DFT results

Q: What does rev-vdW-DF2//r2SCAN+rVV10 give for the reaction Mo(cht)(CO)3 → C10H7MoO3* + H* (by C-H scission; Mo(cht)(CO)3 = tricarbonyl(cycloheptatriene)molybdenum) at a full inhibitor layer of acetic acid (bound by AcOH → C2H3O2* + ½ H2; 7.4 per nm²), less one molecule per cell, on clean (110) facet of W (in-plane cell area 1.48 nm²) (remark: not checked against measurements; a lower path may exist)?
A: The transition-state energy (relative to the separated reactants) is 2.90 eV, the activation barrier (from the adsorbed state) is 3.35 eV and the shift of the transition-state energy by the inhibitor (inhibited less uninhibited surface, each at its best site) is 8.15 eV.

Q: What does PBE0-D3(BJ)//ωB97X-D3(BJ) give for the gas-phase ligand exchange Pt(MeCp)(CH3)3 + SiH2I2 → Pt(MeCp)(CH3)2I + SiH2ICH3 (remark: not checked against measurements)?
A: The reaction enthalpy at 298 K is -47.8 kJ/mol.

Task: estimate the r2SCAN on r2SCAN+rVV10 geometries result for a missing O atom at the (010) 180° domain wall of ferroelectric orthorhombic HfO₂ (space group Pca2₁) (with the tetragonal pattern kept and the polar layers in register, at -1% biaxial strain across the polar axis, charge +2, defect at (0.25, 0.25, 0.25) of the non-polar parent's cell, 4-fold O site, one defect per 53 Å² of wall, wall moving with oxygen staying in its cation tetrahedron) (remark: not checked against measurements; the wall slides freely from some places; uncorrected for its images' field, which can attract the wall).
Answer: highest overall climb for the wall to pass the defect (easier direction) 1.045 eV and highest overall climb for the wall to pass the defect (harder direction) 1.045 eV

Q: What does HISS give for the W interstitial in alpha-GaN (N↑ − N↓ equivalent to 1 μB at q = +3 and 2 μB at q = +2, higher-lying local minimum at q = +3) (remark: such values missed their lab check)?
A: The vertical emission energy if radiative (electron capture at charge +3) is 1.71 eV, the vertical photoionization energy (electron release from charge +2) is 3.09 eV, the vertical emission energy if radiative (hole capture at charge +2) is 0.96 eV and the vertical photoionization energy (hole release from charge +3) is 2.34 eV.

Q: What does PBEsol on r2SCAN+rVV10 geometries give for a free-standing (001) film of 6 cation layers cut from polar orthorhombic (Pca21) Hf0.5Zr0.5O2 (polar axis c, Hf and Zr in alternate planes, 1×2 cell, with 2 × (OH⁻ added on the positive face and H⁺ added on the negative face), doped with 2 Gd for Hf and 1 O vacancy per 53 Å² cell, dopants in the outermost cation layer at the polarization's positive face) (remark: not checked against measurements; includes a lasting rearrangement of the host; sensitive to the arrangement of H)?
A: The change on doping in the vacuum-level step (polarization's positive face minus polarization's negative face) is 0.00 eV.

Task: estimate the hybrid DFT (HSE06) result for a Hf atom (bonded to 5 O at 1.90 to 2.14 Å; 2.4 Å from the defect's centre; 0.6 Å into the amorphous HfO2 from the interface) at an O vacancy (charge +2; 2.7 Å into the amorphous HfO2 from the interface) in a stack of HfO₂ on SiO₂ (both amorphous) (remark: one small model of the interface; includes a wider rearrangement of the stack).
Answer: intrinsic-atomic-orbital (IAO) charge of Hf (ground state) 1.62 e

Q: What does HSE06 on r2SCAN geometries give for an O atom (bonded to 3 Ga; 2.55 Å from the defect) at an O vacancy holding one H (charge -1; as H on metal; the missing O was bonded to 3 Ga; nearest metals Ga at 1.6 Å, Ga at 1.8 Å, Ga at 2.1 Å, Ga at 3.4 Å and Ga at 3.4 Å) in a-Ga-Zn-O (cation ratio Ga:Zn = 5:1) (remark: such values missed their lab check; a learned potential made the glass; metals trap two of the electrons, and in HSE06 such forms are almost never as stable as charge +1)?
A: The quadrupole coupling C_Q of ¹⁷O is 6.43 MHz.

Task: estimate the HSE06 on r2SCAN geometries result for an In atom (bonded to 6 O; 2.99 Å from the defect) at an O vacancy holding two H (charge 0; as two H on metals; the missing O was bonded to 3 In; nearest metals In at 1.7 Å, In at 2.3 Å, In at 2.3 Å, In at 3.1 Å and In at 3.6 Å) in amorphous In-Ga-Zn oxide (In:Ga:Zn = 10:1:1) (remark: such values missed their lab check, which had only other elements; a learned potential made the glass).
Answer: quadrupole coupling C_Q of ¹¹⁵In 198 MHz

Q: What does DD-PBE0 on HSE06 geometries give for C on O's site next to Mg on Si's site in alpha-quartz SiO2 [P3221] (charge -1, spin 1/2, about C1 symmetry, nucleus: O with 2 Si at 1.61 to 1.63 Å, 2.88 Å from the atom with the most spin)?
A: The isotropic ¹⁷O hyperfine coupling a is -4.08 MHz, the axial ¹⁷O hyperfine coupling b (A∥ = a + 2b) is -1.89 MHz, the quadrupole coupling eQVzz/h of ¹⁷O is -4.37 MHz and the net spin on the atom (in its Voronoi cell) is 0.010 electrons.

Task: estimate the harmonic transition-state theory on rev-vdW-DF2 result for the decomposition of chemisorbed or physisorbed CH₃NH₂ to surface-bound CH₃NH and H on Ni/Si-terminated NiSi(111) (remark: this method missed its lab check on barriers).
Answer: log10 of the forward rate constant in s⁻¹ (200 °C) 6.4, log10 of the forward rate constant in s⁻¹ (300 °C) 7.6, log10 of the forward rate constant in s⁻¹ (400 °C) 8.4, log10 of the backward rate constant in s⁻¹ (300 °C, per site at unit coverages) 2.4 and log10 of the reaction probability per collision from the gas (300 °C) 0.0

Q: What does r2SCAN+rVV10 give for a perovskite cell of 8 SrTiO₃ units with 6 of its titanium atoms replaced by hafnium (single SQS, relaxed to zero stress) (remark: not checked against measurements)?
A: The energy relative to 0.25 perovskite SrTiO3 + 0.75 perovskite SrHfO3 is 50.9 meV per formula unit.

Q: What does RPBE//rev-vdW-DF2 give for CH₃C(CH₂)(CH₃)NH₂ adsorbed on the Cu(111) surface (remark: the same calculation in rev-vdW-DF2 missed its lab check)?
A: The formation energy (against CH4(g), NH3(g) and H2(g)) is 4.54 eV.

Q: What does hybrid DFT (HSE06) give for a pair made of a Si vacancy and the F interstitial in 4H-SiC [No. 186] (4H polytype, charge -1, spin 1, on the hexagonal site of Si, about Cs symmetry, nucleus: F with 1 C at 1.43 Å, part of the defect, 2.41 Å from the atom with the most spin) (remark: in a test radical the isotropic part was over 25% off the all-electron value)?
A: The principal ¹⁹F hyperfine value (smallest in size) is -52.6 MHz, the principal ¹⁹F hyperfine value (middle in size) is -53.2 MHz, the principal ¹⁹F hyperfine value (largest in size) is -145 MHz and the core-polarization part of the isotropic ¹⁹F hyperfine coupling is -58.4 MHz.

Task: estimate the ωB97M-V//ωB97X-D3(BJ) result for the gas-phase dissociation IrI3⁻ → IrI2⁻ + I (remark: not checked against measurements; includes a large, rough spin-orbit shift; a ground state's spin is unsure).
Answer: dissociation energy at 0 K 1.63 eV

Q: What does ωB97M-V//ωB97X-D3(BJ) give for the gas-phase dissociative ionization e⁻ + InMe(SH) → InMe⁺ + SH + 2 e⁻ (remark: not checked against measurements)?
A: The thermochemical threshold energy at 0 K is 9.23 eV.

Q: What does DLPNO-CCSD(T)/CBS//B3LYP-D4 plus ωB97M-V/SMD solvation give for water-induced Ge–Sn bond scission in aqueous GeH₃-SnH₃ (a molecular model of GeSn) (direct mechanism in pure water, no adduct, 3 extra explicit H2O) (remark: this method missed its lab check)?
A: The Gibbs energy barrier at 25 °C (largest rise from the reactants or any minimum reached first) is 149.1 kJ/mol and the log10 of the Eyring rate per bond in s⁻¹ (25 °C, in pure water) is -13.3.